Calculated properties

- amorphous Al₂O₃ with 7.2 OH/nm², reaction BuCCH → C6H9* + H* (by C-H scission; BuCCH = 1-hexyne), supercell area 1.11 nm², p_gas = 10 Pa: transition-state theory on rev-vdW-DF2//r2SCAN+rVV10 (remark: this method missed its lab check on sticking probabilities; a lower path may exist; includes a surface proton's move; one patch of a glass that a learned potential made; the product can fall back, so it assumes a further step that takes 1 s; the slab has a lower form; with estimated vibrations) log10(net TOF / s⁻¹) at 150 °C, without competing reactions -14.8, log10(net TOF / s⁻¹) at 250 °C, without competing reactions -14.9, log10(net TOF / s⁻¹) at 350 °C, without competing reactions -14.9, log10(net TOF / s⁻¹) at 450 °C, without competing reactions -15.0